First-principles data

Q: What does optB88-vdW//rev-vdW-DF2 give for SiCl4(ads) → SiCl3(ads) + Cl(ads) on Si-terminated Mo5Si3(110) (remark: not checked against measurements)?
A: The reaction energy at infinite separation of the adsorbed species is -1.54 eV.